PBEsol run on CoFe (P4mm), neutral Co-on-Fe antisite (site 2 of 4), 32-atom cell finished: density of states within about 0.4 eV of the Fermi energy = 0.881 states/eV per atom, spin polarization around the Fermi energy = -56.01 %, total spin magnetic moment of the cell = 68.99 μ_B, largest atomic spin magnetic moment = 2.759 μ_B